When the reaction COH* → OH* + C* on Ni(111) is calculated with rev-vdW-DF2 (remark: this method missed its lab check), the Ea from the adsorbed reactant is 1.79 eV.
When gaseous AsH2(NHMe) (name: (methylamino)arsine) is calculated with ωB97M-V//ωB97X-D3(BJ) (remark: not checked against measurements), the ionization energy without geometry relaxation is 9.12 eV and the adiabatic ionization energy is 8.23 eV.
When the reaction CH3* + H* → CH4(g) (recombinative desorption) at neighbouring atoms of two dimers in one row (Si-CH3 and Ge-H) on H/Si(001)-(2×1), H-covered everywhere but the reaction site (in-plane supercell area 2.36 nm²) is calculated with r²SCAN+rVV10 (remark: this method missed its lab check on barriers; a state with two lone dangling bonds may have a lower, spin-polarized form), the activation energy is 2.76 eV and the backward barrier from the adsorbed products is 1.08 eV.
We ran DFT-r2SCAN on CsCl-type RuAl containing a Σ17 (530)[001] symmetric tilt boundary (remark: may depend on the cell's size) and found that its distance from the centre of the largest interstitial void to the nearest atomic nucleus is 2.10 Å.
We ran r²SCAN + transition-state theory with a kT/h prefactor on an As dangling bond (backed by one Al, one Ga and one In) near the interface of Al2O3 on As-terminated In0.5Ga0.5As(001) (1.1 Å into the In0.5Ga0.5As from interface 1, the upper As-terminated (001) face of In0.5Ga0.5As against Al2O3, total charge 0, reaction: As-H → bare As + H on a nearby anion) (remark: one path at one site in one model; not checked against measurements) and found that its log10(kf/s⁻¹) with zero-point energy correction at 125 °C is 3.2 and its log10(kf/s⁻¹) with zero-point energy correction at 400 °C is 7.4.
We ran rev-vdW-DF2 with HSE06 band edges on the point defect Li_Ti in rutile TiO2 (P4_2/mnm, no. 136) (using elemental reference phases for the atomic chemical potentials) (remark: not checked against measurements) and found that its defect formation energy at mid-gap is 5.22 eV and its most stable charge state with the Fermi level at midgap is -3 e.
When the reaction WH2(Cp)* → WH2* + (Cp)* on W(110) is calculated with harmonic transition-state theory on optB88-vdW//rev-vdW-DF2 (remark: the same calculation in rev-vdW-DF2 missed its lab check on barriers; DFT didn't follow the whole path), the log10 of the rate constant of the forward reaction in s⁻¹ at 200 °C is -3.7, the log10 of the rate constant of the forward reaction in s⁻¹ at 300 °C is -1.1, the log10 of the rate constant of the forward reaction in s⁻¹ at 400 °C is 0.8 and the log₁₀(k_−1/s⁻¹), reverse step, per site with θ = 1 for each reacting adsorbate, T = 300 °C is 0.5.
When interstitial molecular O2 in amorphous gallium zinc oxide (Ga:Zn = 1:1) (EF = E_CBM, with respect to O2(g), site bordering a void, geometry at charge 0: spin-triplet O2, both O atoms without metal bonds) is calculated with HISS (remark: a learned potential made the glass; not checked against measurements, and a related check on crystals missed; without dispersion; one site in one model), the defect formation energy, q = 0 is 0.72 eV, the defect formation energy, q = -1 is -0.67 eV and the defect formation energy, q = -2 is -2.10 eV.
When the aqueous SiH3-Br + HF2⁻ reaction (Si-Br bond broken) (3 additional explicit H₂O, etchant at 1 mol L⁻¹, associative reaction path) is calculated with LC-ωPBE-D3(BJ)/SMD//B3LYP-D4 (remark: this method missed its lab check; the change with temperature is unreliable; rough, as its top isn't a saddle), the lg(k/s⁻¹) per bond from Eyring theory at 80 °C and c(etchant) = 1 mol/L is 7.4.
When an O atom (bonded to 2 In, 1 Ga and 1 Zn; 3.58 Å from the defect) at an O vacancy holding two H (charge +2; as one H on metal and a hydroxyl; the missing O was bonded to 2 In and 2 Zn; nearest metals In at 1.9 Å, In at 2.1 Å, Zn at 2.4 Å, Zn at 3.1 Å and Ga at 3.6 Å) in low-density amorphous InGaZnO4 (5.53 g/cm³) is calculated with LAK on r²SCAN geometries (remark: such values missed their lab check; a learned potential made the glass), the C_Q (e²qQ/h) of ¹⁷O is 2.07 MHz.
We ran HSE06 ΔSCF on r²SCAN+rVV10 geometries on a surface O atom (bonded to H and Si, and to Ta of the adsorbate; donating an H bond to O; 0.2 Å above the adsorbate-free surface's top heavy atom) beside intact adsorbed TaCl5 on SiO2(0001) (α-quartz, 9.7 geminal silanols/nm²) (adsorbate coverage of 0.70 per nm²) (remark: its lab check passed, but had no case like this) and found that its O 1s BE (vs. E_vac of the adsorbate-free surface, one-point calibration to experiment) is 539.10 eV and its binding energy offset of the oxygen 1s photoemission peak from the substrate's own peak is 1.12 eV.
When O vacancy in the vicinity of the a-InGa3Zn2O8/a-Al2O3 interface (1.1 Å into the amorphous InGa3Zn2O8 from interface 1, total charge 0, reaction: the O vacancy + H2 → 2 H on its cations) is calculated with RPBE (remark: one path at one site in one model; not checked against measurements), the forward activation energy is 0.56 eV, the activation energy of the reverse reaction is 0.99 eV and the reaction energy is -0.43 eV.
We ran rev-vdW-DF2//r²SCAN+rVV10 on the etch step *NiBr + *Br → NiBr2(g) (the Ni is an adatom, and takes Br from the terrace) on NiAl(110) bearing 1.1 Br per nm² on the terrace (0.92 nm² slab cell) (remark: not checked against measurements) and found that its activation energy is 0.14 eV and its backward barrier from the adsorbed product state is 0.14 eV.
When a free-standing (011) film of 8 cation layers cut from polar orthorhombic (Pca21) ZrO2 (polar axis c, with 1 × (Cl⁻ added on the positive face and H⁺ added on the negative face) per 38 Å² cell) is calculated with one-shot HSE06 on r²SCAN+rVV10 orbitals and geometries (remark: this method missed its lab check; sensitive to the arrangement of H; the k-mesh can miss a band edge), the ionisation potential from the bulk valence band maximum at the positively polarised face is 9.49 eV and the ionization energy from the bulk VBM at the negative polar surface is 6.86 eV.
We ran LDA on r²SCAN geometries on 1/3[-1-123](11-22) slip in CdSe (P6_3mc, no. 186) (glide plane in the 1.39 Å interlayer gap) (remark: not checked against measurements) and found that its unstable SFE with out-of-plane relaxation only is 964 mJ/m².
We ran CCSD(T)//ωB97X-D3(BJ) on the gas-phase conversion of Al(CH3)3 to Al(CH3)2I via protonolysis by HI with release of CH4 and found that its 298 K reaction enthalpy is -163.4 kJ mol⁻¹.
When La on Hf's site next to a vacancy of O in monoclinic HfO2 (P21/c) (on the O site with 3 Hf neighbours at a mean 2.08 Å, net spin 0 μB at charge -1 and 1 μB at charge -2) is calculated with DFT-HSE06 (remark: from an extrapolated curve; such values missed their lab check), the Franck–Condon energy EFC in final charge state -2, from the ground-state geometry of initial charge state -1 is 0.73 eV and the Huang-Rhys parameter for charge state -2, from the relaxed geometry of charge state -1 is 18.
When an O atom (bonded to 3 Ga at 1.85 to 2.08 Å) in Ga2O3 in the amorphous phase (quenched, defect-free, sample ID 1) is calculated with LAK on r²SCAN geometries (remark: such values missed their lab check; a learned potential made the glass), the C_Q (e²qQ/h) of ¹⁷O is 4.01 MHz.
We ran HSE06 on r²SCAN geometries on an O atom (bonded to 1 In, 1 Ga and 1 Zn; 3.30 Å from the defect) at an O vacancy (charge +2; the missing O was bonded to 2 In, 1 Ga and 1 Zn; nearest metals In at 2.3 Å, In at 2.3 Å, Zn at 2.5 Å, Ga at 2.9 Å and In at 3.3 Å) in amorphous mixed oxide of indium, gallium and zinc in the atomic proportions 5:1:3 (remark: such values missed their lab check; a learned potential made the glass; the structure isn't a minimum in HSE06; includes a lasting rearrangement of the glass) and found that its C_Q (e²qQ/h) of ¹⁷O is 5.08 MHz.
When NH2 on GaN(0001) with 75% of top Ga sites capped by OH and 25% by H2O (non-dissociative adsorption, θ = 0.95 nm⁻²) is calculated with HSE06-D3//r²SCAN+rVV10 (remark: not checked against measurements; the slab has an unscreened polarization field; the surface is metastable, as it has a lower form), the binding energy to the surface (negative if bound) is -0.33 eV.
We ran DFT-PBEsol on wurtzite Al0.75Sc0.25N doped with 33.3% Ga on the cation sites (zero stress, one Al20Ga16Sc12N48 SQS supercell, coherent switching path through the planar layered-hexagonal structure) (remark: the same calculation in r2SCAN+rVV10 missed its lab check; real films switch at far lower fields) and found that its intrinsic coercive field from max. dE/dP along the path, forward switching is 19.8 MV/cm and its theoretical intrinsic coercivity from the steepest slope of the polarization-reversal path, backward is 19.7 MV/cm.
When a surface Zn atom (bonded to 3 O, and to O of the adsorbate; 0.1 Å below the adsorbate-free surface's top heavy atom) beside the adsorbed product of the step MoO2Cl2 → MoO2Cl* + Cl* on clean wurtzite ZnO(10-10) (adsorbate coverage of 0.75 per nm²) is calculated with r²SCAN ΔSCF on r²SCAN+rVV10 geometries (remark: its lab check passed, but had no case like this; the product may have lower forms), the binding energy offset of the zinc 2p3/2 photoemission peak from the substrate's own peak is 0.19 eV, the initial-state component of the Zn 2p3/2 binding energy shift with respect to the substrate line is 0.18 eV and the final-state contribution to the Zn 2p3/2 core-level shift relative to the substrate peak is 0.01 eV.
When a gain peak (mostly the antisymmetric C-H stretch of CH3 bonded to Al) in the infrared difference spectrum (after less before, reacting groups only, field normal to the surface, 20 cm-1 line width) of the step Si-H* + AlMe3 → Si-AlMe2* + CH4 on (2×1)-reconstructed Si(100) surface with each dimer atom capped by a single H (1.2 nm² per periodic cell) is calculated with r²SCAN+rVV10 (remark: the product may have lower forms), the harmonic frequency ω is 3091 1/cm.
We ran DFT-PBEsol on the Sc_Al substitutional defect at the Al3Sc(111)/Ru(0001) coincidence-lattice interface (antisite coverage of one per 0.87 nm², surface unit cells matched 3:13, relative rotation 16.1°, 2.7% and 2.7% strain on Ru) (remark: the same calculation in r2SCAN missed its lab check; an idealized interface, with no sites tried inside the Ru; the conductor would break within itself first) and found that its per-antisite change in the ideal work of separation (Rice–Wang), Al3Sc fracture surface, negative if embrittling is 0.03 eV.
We ran BEEF-vdW on rev-vdW-DF2 geometries on an ordered monolayer of the thiol C12H23F3S (R-SH → RS* + ½ H2, R = 12,12,12-trifluorododecyl) on clean Cu(100) single-crystal surface (remark: this kind of calculation missed its lab check; without the metal adatoms that real thiolates bind) and found that its optimal packing density among 3.16, 3.94 and 4.51 (lowest energy per molecule) is 4.51 molecules/nm².
When the EI fragmentation CF3CH2OH + e⁻ → [OH]⁺ + CF3CH2 + 2e⁻ (gas phase) (parent molecule: 2,2,2-trifluoroethanol) is calculated with CCSD(T)//ωB97X-D3(BJ), the 0 K thermochemical threshold energy is 16.94 eV.
When Ag(CO) → Ag + CO (gas phase) is calculated with ωB97M-V//ωB97X-D3(BJ) (remark: not checked against measurements), the ΔE_diss(0 K) is 0.03 eV.
We ran r²SCAN+rVV10 on S-covered Ir(111) at a coverage of 3.9 S atoms/nm², starting from the clean surface (0.76 nm² slab cell) (remark: from a provisional projection) and found that its ICOHP_avg,before of retained Ir–Ir back bonds for surface Ir that ends up bonded to 1 added S is -1.53 eV and its mean ICOHP of remaining iridium–iridium back bonds after the modification at surface Ir attached to 1 added S is -1.40 eV.
We ran RPBE at r²SCAN's lattice on O_i-O_i in 4H-SiC (4H polytype, charge 0, Cs symmetry, local vibrational mode: the 2nd highest of 4) and found that its harmonic frequency ω is 1062 1/cm.
When LiBaGe2 (Pnma, no. 62) (r2SCAN cell and atomic positions, with c > a > b) is calculated with r²SCAN + spin-orbit coupling, the vF (Fermi-surface average) is 6.57 ×10⁵ m/s.
We ran PBEsol + Boltzmann transport with a constant mean free path on C15 ZrMo2 (Fd-3m) (r2SCAN structure) (remark: not checked against measurements) and found that its Δρ⊥/ρ0 (orbital, averaged over three axes, Bλ = 100 T·nm) is 0.52 %, its Δρ⊥/ρ0 (orbital, averaged over three axes, Bλ = 1000 T·nm) is 23 %, its three-axis-averaged longitudinal orbital magnetoresistance at Bλ = 100 T·nm is 0.14 % and its three-axis-averaged longitudinal orbital magnetoresistance at Bλ = 1000 T·nm is 5.0 %.
When a shorted capacitor of wurtzite Zn0.67Mg0.33O (0001) between N-ended NbN(111) electrodes (8 cation planes thick, ordered alloy with zigzag chains of the rarer cation, rock-salt NbN strained to fit the film, abrupt single-domain model) is calculated with RPBE on r²SCAN+rVV10 geometries (remark: not checked against measurements; an electrode reconstructed; a band edge is near the Fermi level in r2SCAN+rVV10, so carriers may spill into the film), the out-of-plane electric field in the film (negative when opposite to the polarization) is 0.9 MV/cm.